La2Co3CuAs4 (space group P-4m2), Al substituting for As (site 2 of 3), 12.5% Al
functional: PBEsol+DMFT
largest lasting moment of a d shell in the paramagnet: 0.825 μB
largest instantaneous moment of a d shell: 1.563 μB